Calculated properties

Calculations on hexagonal Hf$_2$InN (space group No. 194) with r²SCAN (remark: without LO-TO splitting) yield a highest phonon wavenumber at q = 0 (without LO–TO splitting) of 524 cm-1.
Calculations on hexagonal C$_2$SiTi$_2$W (space group No. 186) with PET-OMAD-S (machine-learned potential) (remark: without LO-TO splitting) yield a highest phonon wavenumber at q = 0 (without LO–TO splitting) of 665 cm-1.
With r²SCAN+D3(BJ), we obtain for monoclinic KNaS$_4$ScY (space group No. 10) (remark: without LO-TO splitting) a highest phonon wavenumber at q = 0 (without LO–TO splitting) of 313 cm-1.
With BEEF-vdW, we obtain for tetragonal GaPt$_2$Sc (space group No. 119) a cell volume per atom of 16.6 Å³/atom.
When unstrained Mo (Im-3m) is measured, the resistivity is 5.6 μΩ cm (bulk) and the resistivity is 5.3 μΩ cm (295 K). When unstrained Mo (bcc, Im-3m) is measured, the electron–phonon coupling constant is 0.41. Calculations on bcc molybdenum (+3% uniaxial deformation along [001]) with r²SCAN yield a phonon contribution to the basal-plane electrical resistivity at 300 K of 5.934 μΩ·cm, a phonon-limited resistivity along the c axis at 300 K of 6.047 μΩ·cm, a λ of 0.444 and a conduction-electron mean free path at 300 K of 12.25 nm.
With LDA, we obtain for triclinic Ge$_3$OSe$_5$ (space group No. 1) (remark: doubtful: it includes the strain energy of another functional's geometry) an E$_f$ of -0.35 eV atom⁻¹.
Calculations on rhombohedral FGeSr (space group No. 166) with r²SCAN+rVV10 yield an E$_f$ of -2.41 eV atom⁻¹.
With HSE06, we obtain for ScZr2NbO8 (space group I-4) a cell volume per atom of 11.0 Å³/atom.
With PBEsol, we obtain for trigonal scandium fluoride (space group No. 164) a highest Γ-point phonon frequency of the simulation cell of 566.7 cm-1.
With PBEsol, we obtain for cubic Ta$_2$TiW (space group No. 225) a calculated band gap of 0.00 eV.
With HSEsol, we obtain for trigonal FMnSe (space group No. 156) (shear strain of +2.25% between the [11$\bar{2}$0] and [1$\bar{1}$00] directions) a maximum spin magnetic moment on a single atom of 4.148 μ_B.
With HSE06, we obtain for monoclinic AlIn$_4$P$_2$Sb$_3$ (space group No. 8) (remark: doubtful: it includes the strain energy of another functional's geometry) an E$_f$ of -0.26 eV atom⁻¹.
With HSEsol, we obtain for tetragonal CsLiMnTe$_2$ (space group No. 119) ((001) in-plane biaxial strain of +1.6%) (remark: not the ground state) a lowest optical-branch frequency at the BZ center (negative for an imaginary mode) of 48.04 cm-1.
With PBEsol, we obtain for orthorhombic CoNiRuW (space group No. 47) ((001) in-plane biaxial strain of +2%) a net spin moment of 0.16 μB per atom.
Calculations on orthorhombic Al$_3$InP$_4$ (space group No. 38) with r²SCAN yield a calculated direct band gap of 1.800 eV.
Calculations on rhombohedral BaCa$_2$I$_6$ (space group No. 166) with HSE06 yield a calculated band gap of 3.91 eV.